[DFT-r2SCAN] SrLa2Pd4Ge4 (Immm): reflectance at 450 nm = 35 %, reflectance at 550 nm = 40 %, reflectance at 633 nm = 49 %, reflectance at 650 nm = 49 %
[DFT-r2SCAN] ScPd6In5 (Cmmm): reflectance at 450 nm = 49 %, reflectance at 550 nm = 52 %, reflectance at 633 nm = 53 %, reflectance at 650 nm = 54 %